[vdW-DF3-opt1] Mg1 Mo5 Te8 (F-43m): shear modulus (VRH average) = 18.35 GPa, isotropic Young's modulus in the Voigt–Reuss–Hill (VRH) scheme = 51.45 GPa, elastic constant C11 = 112.4 GPa, elastic constant C12 = 74.48 GPa, elastic constant C44 = 17.96 GPa, Poisson's ratio (Hill) = 0.402
[HSE06] Nb1 Ni2 Rh1 (P4/mmm) (remark: without LO-TO splitting): ω_max(Γ) = 249 cm⁻¹
[PET-OMat-S (machine-learned potential)] Ag3 Sb1 Sn2 (P4/mmm) (remark: without LO-TO splitting): ω_max(Γ) = 97 cm⁻¹
[HSE06] Ba2 S3 Sr1 (P-3m1): atomic volume = 31.0 Å^3/atom
[HSEsol] C2 Mn1 Y1 (Cmcm), up-up-down-down antiferromagnetic order: density of states N(E) averaged over approximately E_F ± 0.4 eV = 0.208 states/eV per atom, maximum local spin moment = 2.321 μB
[PBEsol+D3] Ga2AlP3 (Cm), at 1 GPa: atomic volume = 20.1 Å^3/atom
[PBEsol] TiAlPt10P2 (I4/mmm): atomic volume = 14.9 Å^3/atom
[PBEsol] Cr2 Nb2 Ti3 (C2/m): atomic volume = 15.1 Å^3/atom
[rev-vdW-DF2] Pt1 S4 Se2 Ti2 (Cm): enthalpy of formation = -1.02 eV atom⁻¹
[r²SCAN] C5 Nb1 Si4 (R3m): atomic volume = 11.1 Å^3/atom
[r2SCAN-L] C4 O1 Zr8 (P-4m2), biaxially strained by +0.5% in the (001) plane: density of states N(E) averaged over approximately E_F ± 0.4 eV = 0.522 states/eV per atom
[PBEsol] Cu8 In1 Sn2 (C2/m): mean Cu-site bond distance (CN = 12) = 2.713 angstrom